{"compound": "Cl_i defect in amorphous In-Ga-Zn oxide, cation ratio In:Ga:Zn = 5:1:6", "system": "at a site where it rests at charge -1 as a chloride ion, with Cl bonded to Zn at 2.45 Å, Zn at 2.53 Å, In at 2.63 Å, In at 2.75 Å, Fermi level at the conduction band minimum, against ½Cl2", "method": "HISS", "remark": "a learned potential made the glass; not checked against measurements; one site in one model", "formation energy (charge -1) [eV]": -0.65}
{"compound": "C atom adsorbed on the Al/Co-terminated (110) surface of CoAl", "method": "r2SCAN+rVV10//rev-vdW-DF2", "remark": "the same calculation in rev-vdW-DF2 missed its lab check; the slab's lower magnetic state isn't used", "formation energy (against CH4(g) and H2(g)) [eV]": 1.50}
{"compound": "interstitial H in amorphous In-Mg oxide (In:Mg = 5:1)", "system": "mean over sites, Fermi level at the conduction band minimum, against ½H2", "method": "HSE", "remark": "a learned potential made the glass; not checked against measurements; some of its traps are shallow in r2SCAN, and may ionise in a larger cell", "formation energy (charge -1) [eV]": 1.00}
{"compound": "adsorbed CH3CHOH on Ir(111) (cyclopentadienyl precoverage 1.9 nm⁻²)", "system": "lateral cell area: 1.61 nm²", "method": "RPBE//rev-vdW-DF2", "remark": "the same calculation in rev-vdW-DF2 missed its lab check on clean surfaces; the layer has a lower arrangement that the search missed", "formation energy (against CH4(g), H2O(g) and H2(g)) [eV]": 2.63}
{"compound": "O-precovered Ru(0001) (3.9 O per nm²) with adsorbed CF", "system": "lateral cell area: 1.02 nm²", "method": "optB88-vdW//rev-vdW-DF2", "remark": "the same calculation in rev-vdW-DF2 missed its lab check on clean surfaces", "formation energy (against CH4(g), HF(g) and H2(g)) [eV]": 1.67, "change in adsorption energy from the clean surface (positive if weaker) [eV]": 0.61}
{"compound": "AlH(CH3) on the (001) face of Al/Cu-terminated η2-CuAl in the b < c < a setting", "method": "optB88-vdW//rev-vdW-DF2", "remark": "the same calculation in rev-vdW-DF2 missed its lab check", "formation energy (against Al(s) and CH4(g)) [eV]": -0.44}
{"compound": "ZrF2/D0_23-ZrAl3(110) (Al-terminated)", "method": "rev-vdW-DF2", "remark": "this method missed its lab check", "formation energy (against Zr(s), HF(g) and H2(g)) [eV]": -4.09}
{"compound": "SiFN(CH3)2* on Co/Si-terminated CoSi2(110)", "method": "r2SCAN+rVV10//rev-vdW-DF2", "remark": "the same calculation in rev-vdW-DF2 missed its lab check; the surface itself rearranges", "formation energy (against CH4(g), NH3(g), SiH4(g), HF(g) and H2(g)) [eV]": -0.68}
{"compound": "oxygen vacancy (V_O) in the vicinity of the GeO2/Ge(110) interface", "system": "3.3 Å into a-GeO2 from interface 1, 2 Ge neighbors, EF = E_VBM(Ge), O2 molecule reference", "method": "HISS", "remark": "one site in one model; not checked against measurements", "formation energy (charge 0) [eV]": 3.05}
{"compound": "Al(C2H5)3I* on Al/Cu-terminated θ-CuAl2(101)", "method": "RPBE//rev-vdW-DF2", "remark": "the same calculation in rev-vdW-DF2 missed its lab check", "formation energy (against Al(s), CH4(g), HI(g) and H2(g)) [eV]": 3.87}
{"compound": "CCNH adsorbed on Pt(111)", "method": "rev-vdW-DF2", "remark": "this method missed its lab check", "formation energy (against CH4(g), NH3(g) and H2(g)) [eV]": 3.37}
{"compound": "interstitial H near the interface of SiO2 on relaxed Si0.75Ge0.25(001)", "system": "5.8 Å into the amorphous SiO2 from interface 2, bonded to 1 O at charge +1, bonded to 1 Si at charge -1, Fermi level at the VBM of Si0.75Ge0.25, against H2 molecules", "method": "r²SCAN", "remark": "one site in one model; not checked against measurements", "formation energy (charge 0) [eV]": 2.33}
{"compound": "NiCl adsorbed on Ni-terminated δ-Ni2Si(100) (axes b < a < c) precovered with 22.9 Ni per nm²", "system": "lateral cell area: 1.05 nm²", "method": "r2SCAN+rVV10//rev-vdW-DF2", "remark": "the same calculation in rev-vdW-DF2 missed its lab check on clean surfaces; may include the slab's own magnetism", "formation energy (against Ni(s), HCl(g) and H2(g)) [eV]": -1.68, "change in adsorption energy from the clean surface (positive if weaker) [eV]": -0.23}
{"compound": "CH3N(CH2)CH2CH2N(CH3)CH3 adspecies on the Al termination of Ni2Al3(10-11)", "method": "rev-vdW-DF2", "remark": "this method missed its lab check", "formation energy (against CH4(g), NH3(g) and H2(g)) [eV]": 4.01}
{"compound": "SiClN(CH3)2 adsorbed on Si-terminated HfSi(210) (axes b < c < a)", "method": "optB88-vdW//rev-vdW-DF2", "remark": "the same calculation in rev-vdW-DF2 missed its lab check", "formation energy (against CH4(g), NH3(g), SiH4(g), HCl(g) and H2(g)) [eV]": -0.92}
{"compound": "near-interface interstitial H atom in the HfO2-on-GaAs(110) stack", "system": "1.7 Å into the amorphous HfO2 from interface 2, the lower (110) face of GaAs against HfO2, bonded to 1 O at charge +1, bonded to 1 Ga + 1 Hf at charge -1, Fermi level at the VBM of GaAs, against H2 molecules", "method": "r²SCAN", "remark": "one site in one model; not checked against measurements", "formation energy (charge +1) [eV]": -0.28}
{"compound": "Rh(C2H4)2 adsorbed on (110)-oriented, Al/Rh-terminated RhAl after predeposition of 11.9 Al atoms per nm²", "system": "lateral cell area: 1.01 nm²", "method": "rev-vdW-DF2", "remark": "this method missed its lab check on clean surfaces", "formation energy (against Rh(s), CH4(g) and H2(g)) [eV]": 2.27, "change in adsorption energy from the clean surface (positive if weaker) [eV]": -0.95}
{"compound": "SiBr2N(CH3)2/C54-TiSi2(131) (Si/Ti-terminated, axis convention a < b < c)", "method": "optB88-vdW//rev-vdW-DF2", "remark": "the same calculation in rev-vdW-DF2 missed its lab check; a bond is so stretched that an adsorbate may be little more than its pieces; some starts fell apart, so it may be short-lived", "formation energy (against CH4(g), NH3(g), SiH4(g), HBr(g) and H2(g)) [eV]": -2.74}
{"compound": "gallium vacancy near the interface of Al2O3 with the As-terminated (001) surface of In0.5Ga0.5As", "system": "2.4 Å into the In0.5Ga0.5As from interface 2, the lower As-terminated (001) face of In0.5Ga0.5As against Al2O3, at a site bonded to 4 As, Fermi level at the VBM of In0.5Ga0.5As, against α-Ga", "method": "HISS", "remark": "one site in one model; not converged with the cell's size; a hybrid's energy for a metal is a doubtful reference; not checked against measurements", "formation energy (charge -2) [eV]": 4.96, "formation energy (charge -3) [eV]": 5.96}
{"compound": "oxygen vacancy (V_O) close to the interface between amorphous HfO2 and amorphous In2O3", "system": "a-HfO2 side, 5.4 Å from interface 1, site with 2 Hf nearest neighbors, Fermi level at the valence band maximum of a-In2O3, O2 molecule reference", "method": "HSE", "remark": "one site in one model; a nearby site is lower; a lower state of another sort isn't counted; not converged with the cell's size; a lower structure may be missing; not checked against measurements", "formation energy (charge +2) [eV]": -0.66}
{"compound": "adsorbed Ni(CH3CH(CH2)NCHCHNCH(CH3)CH3) fragment on the Al-terminated (100) facet of NiAl", "method": "optB88-vdW//rev-vdW-DF2", "remark": "the same calculation in rev-vdW-DF2 missed its lab check", "formation energy (against Ni(s), CH4(g), NH3(g) and H2(g)) [eV]": 3.82}
{"compound": "HCO adsorbed on Rh(211) already carrying 9.4 CO adsorbates per square nanometre", "system": "lateral cell area: 1.07 nm²", "method": "r2SCAN+rVV10//rev-vdW-DF2", "remark": "the same calculation in rev-vdW-DF2 missed its lab check on clean surfaces; the slab's lower magnetic state isn't used", "formation energy (against CH4(g), H2O(g) and H2(g)) [eV]": 1.74, "change in adsorption energy from the clean surface (positive if weaker) [eV]": 0.78}
{"compound": "extra O atom at an interstitial site near the amorphous La2O3/amorphous SiO2 interface", "system": "4.4 Å into the amorphous La2O3 from interface 1, bonded to 2 La + 1 Si at charge +2, bonded to 2 La + 1 Si at charge -2, Fermi level at the VBM of amorphous La2O3, against O2 molecules", "method": "r²SCAN", "remark": "one site in one model; includes a wider rearrangement of the stack; the defect moves or rebonds away from this site; not converged with the cell's size; its depth differs with its charge; not checked against measurements", "formation energy (charge +1) [eV]": -0.51}
{"compound": "near-interfacial O vacancy in the HfO2/InP(001) heterostructure (In-terminated substrate)", "system": "3.3 Å into the amorphous HfO2 from interface 1, the upper cation-terminated (001) face of InP against HfO2, at a site bonded to 4 Hf, Fermi level at the VBM of InP, against O2 molecules", "method": "HSE", "remark": "one site in one model; not converged with the cell's size; a lower structure may be missing; not checked against measurements", "formation energy (charge +2) [eV]": -0.63}
{"compound": "Br-precovered Mo(110) (6.2 Br per nm²) with adsorbed HCO", "system": "lateral cell area: 1.12 nm²", "method": "rev-vdW-DF2", "remark": "this method missed its lab check on clean surfaces", "formation energy (against CH4(g), H2O(g) and H2(g)) [eV]": 0.56, "change in adsorption energy from the clean surface (positive if weaker) [eV]": 0.37}
{"compound": "SiH2CH3 on Co/Si-terminated CoSi(100) with 3.4 preadsorbed CO per nm²", "system": "lateral cell area: 1.17 nm²", "method": "optB88-vdW//rev-vdW-DF2", "remark": "the same calculation in rev-vdW-DF2 missed its lab check on clean surfaces", "formation energy (against CH4(g), SiH4(g) and H2(g)) [eV]": -1.00, "change in adsorption energy from the clean surface (positive if weaker) [eV]": -0.15}
{"compound": "H* on Si-terminated Mo3Si(110) with PF3* preadsorbed at a coverage of 3.7 nm⁻²", "system": "lateral cell area: 1.35 nm²", "method": "r2SCAN+rVV10//rev-vdW-DF2", "remark": "the same calculation in rev-vdW-DF2 missed its lab check on clean surfaces", "formation energy (against H2(g)) [eV]": -0.19, "change in adsorption energy from the clean surface (positive if weaker) [eV]": -0.05}
{"compound": "SiH3 on Ni/Si-terminated NiSi(111) with 2.6 preadsorbed PF3 per nm²", "system": "lateral cell area: 1.16 nm²", "method": "optB88-vdW//rev-vdW-DF2", "remark": "the same calculation in rev-vdW-DF2 missed its lab check on clean surfaces", "formation energy (against SiH4(g) and H2(g)) [eV]": -0.93, "change in adsorption energy from the clean surface (positive if weaker) [eV]": -0.05}
{"compound": "silicon vacancy close to the Si(001)/Si4O5N2 interface", "system": "in Si, d = 2.1 Å from interface 1, site CN = 4 (Si), EF − EV(Si) = 0, referenced to Si", "method": "HISS", "remark": "one site in one model; a nearby site is lower; a lower state of another sort isn't counted; a broken-symmetry spin state; not checked against measurements", "formation energy (charge 0) [eV]": 3.97}
{"compound": "SiH3 adsorbed on Ru/Si-terminated CsCl-type RuSi(110) precovered with 12.3 O per nm²", "system": "0.97 nm² cell", "method": "RPBE//rev-vdW-DF2", "remark": "the same calculation in rev-vdW-DF2 missed its lab check on clean surfaces; the surface itself rearranges; the layer rearranges into a lower form than its reference; the search may have missed a lower arrangement of the layer; may include a further rebuilding of the surface", "formation energy (against SiH4(g) and H2(g)) [eV]": 0.51, "change in adsorption energy from the clean surface (positive if weaker) [eV]": 1.33}
{"compound": "SiH2Cl adsorbed on Si-terminated tetragonal WSi2(112) precovered with 6.4 Br per nm²", "system": "1.24 nm² cell", "method": "optB88-vdW//rev-vdW-DF2", "remark": "the same calculation in rev-vdW-DF2 missed its lab check on clean surfaces; the surface itself rearranges; the layer rearranges into a higher form than its reference, and a lower one may exist; the layer has a lower arrangement that the search missed", "formation energy (against SiH4(g), HCl(g) and H2(g)) [eV]": -1.10, "change in adsorption energy from the clean surface (positive if weaker) [eV]": 0.66}
{"compound": "Cl on O's site in amorphous In-Ga-Zn oxide (In:Ga:Zn = 1:1:2)", "system": "at an O site originally bonded to In at 2.04 Å, Zn at 2.07 Å, Zn at 2.10 Å, In at 2.17 Å, Fermi level at the conduction band minimum, against ½Cl2 and ½O2", "method": "r²SCAN", "remark": "a learned potential made the glass; not checked against measurements; one site in one model; includes a lasting rearrangement of the glass", "formation energy (charge +1) [eV]": 0.20}